Computed values

r2SCAN meta-GGA run on IrAuSb4 (space group P2_1/c) finished: plasma frequency ωp = 2.02 eV, Fermi-surface rms average of vF = 4.64 ×10⁵ m/s, interconnect figure of merit ρλ = 61.1 ×10⁻¹⁶ Ω m², lowest Drude plasma frequency = 1.80 eV, ωp,max = 2.15 eV, ρλ product along the best axis = 54.9 ×10⁻¹⁶ Ω m²
r2SCAN meta-GGA run on ZrNbMo (space group I4mm) finished: plasma frequency ωp = 5.09 eV, Fermi-surface rms average of vF = 3.94 ×10⁵ m/s, interconnect figure of merit ρλ = 8.54 ×10⁻¹⁶ Ω m², lowest Drude plasma frequency = 3.98 eV, ωp,max = 5.56 eV, ρλ product along the best axis = 7.18 ×10⁻¹⁶ Ω m²
r2SCAN meta-GGA run on Ba3Zn11 (space group Immm) finished: plasma frequency ωp = 3.71 eV, Fermi-surface rms average of vF = 4.96 ×10⁵ m/s, interconnect figure of merit ρλ = 19.7 ×10⁻¹⁶ Ω m², lowest Drude plasma frequency = 3.17 eV, ωp,max = 4.00 eV, ρλ product along the best axis = 15.8 ×10⁻¹⁶ Ω m²
r²SCAN+rVV10 run on Ca2YScTe4 (space group P2/m) finished: plasma frequency ωp = 3.53 eV, Fermi-surface rms average of vF = 5.32 ×10⁵ m/s, interconnect figure of merit ρλ = 22.0 ×10⁻¹⁶ Ω m², lowest Drude plasma frequency = 2.81 eV, ωp,max = 3.93 eV, ρλ product along the best axis = 18.3 ×10⁻¹⁶ Ω m²
r2SCAN meta-GGA run on YFeAl (space group Imma) finished: plasma frequency ωp = 2.58 eV, Fermi-surface rms average of vF = 2.93 ×10⁵ m/s, interconnect figure of merit ρλ = 23.8 ×10⁻¹⁶ Ω m², lowest Drude plasma frequency = 2.35 eV, ωp,max = 2.85 eV, ρλ product along the best axis = 20.3 ×10⁻¹⁶ Ω m²
r2SCAN meta-GGA run on Ac2Pt3GaSi4 (space group P-4m2) finished: plasma frequency ωp = 4.38 eV, Fermi-surface rms average of vF = 6.58 ×10⁵ m/s, interconnect figure of merit ρλ = 17.7 ×10⁻¹⁶ Ω m², lowest Drude plasma frequency = 2.14 eV, ωp,max = 5.15 eV, ρλ product along the best axis = 13.0 ×10⁻¹⁶ Ω m²
r2SCAN meta-GGA run on Li2Hg2In (space group P4/mbm) finished: plasma frequency ωp = 6.41 eV, Fermi-surface rms average of vF = 10.1 ×10⁵ m/s, interconnect figure of merit ρλ = 12.8 ×10⁻¹⁶ Ω m²
r2SCAN meta-GGA run on BaAu9Zn3 (space group C2/m) finished: plasma frequency ωp = 5.16 eV, Fermi-surface rms average of vF = 8.27 ×10⁵ m/s, interconnect figure of merit ρλ = 16.0 ×10⁻¹⁶ Ω m², lowest Drude plasma frequency = 4.90 eV, ωp,max = 5.29 eV, ρλ product along the best axis = 15.3 ×10⁻¹⁶ Ω m²
r2SCAN meta-GGA run on Mo4Rh5Zn (space group P4/mmm) finished: plasma frequency ωp = 6.40 eV, Fermi-surface rms average of vF = 6.67 ×10⁵ m/s, interconnect figure of merit ρλ = 8.31 ×10⁻¹⁶ Ω m², lowest Drude plasma frequency = 5.02 eV, ωp,max = 6.99 eV, ρλ product along the best axis = 6.96 ×10⁻¹⁶ Ω m²
r2SCAN meta-GGA run on Hf2TiNi3PdAs4 (space group Pm) finished: plasma frequency ωp = 1.10 eV, Fermi-surface rms average of vF = 2.30 ×10⁵ m/s, interconnect figure of merit ρλ = 104 ×10⁻¹⁶ Ω m², lowest Drude plasma frequency = 0.92 eV, ωp,max = 1.21 eV, ρλ product along the best axis = 85.2 ×10⁻¹⁶ Ω m²
r2SCAN meta-GGA run on Y2CrC2 (space group C2/m) finished: plasma frequency ωp = 1.74 eV, Fermi-surface rms average of vF = 2.08 ×10⁵ m/s, interconnect figure of merit ρλ = 36.9 ×10⁻¹⁶ Ω m², lowest Drude plasma frequency = 1.31 eV, ωp,max = 2.20 eV, ρλ product along the best axis = 23.5 ×10⁻¹⁶ Ω m²
r2SCAN meta-GGA run on In4Ga5Bi (space group Pmmn) finished: plasma frequency ωp = 5.14 eV, Fermi-surface rms average of vF = 7.81 ×10⁵ m/s, interconnect figure of merit ρλ = 15.7 ×10⁻¹⁶ Ω m², lowest Drude plasma frequency = 4.28 eV, ωp,max = 6.07 eV, ρλ product along the best axis = 12.0 ×10⁻¹⁶ Ω m²